Simulation summary

With MACE-MPA-0 (machine-learned potential), we obtain for TiMg₂SiO₆ (R3) (+1% [0001] uniaxial strain) (remark: without LO-TO splitting) an ω_max(Γ) of 717 cm-1.
Calculations on NbCrO₄ (Cmmm) with PBE yield a density of 5.257 g/cm³, an avg. NN distance rNN of 1.993 Å, a length of lattice vector a of 6.514 Å, a lattice parameter b of 6.630 Å, a length of lattice vector c of 3.056 Å and a mean bond length between the Cr site and its 6 nearest neighbours of 1.994 Å.
Calculations on Co2Ni3Si10 (I4/mmm) (-3% biaxial strain in the (001) plane) with PBEsol yield a volume of 12 A^3/atom.
With PBE+D3(BJ), we obtain for TaW3Se5Te3 (Pm) a length of lattice vector a of 5.880 Å, a lattice parameter b of 3.397 Å, a length of lattice vector c of 13.14 Å, a density of 9.555 g/cm³, an avg. NN distance rNN of 2.592 Å and a conventional unit-cell parameter β of 90.14 deg.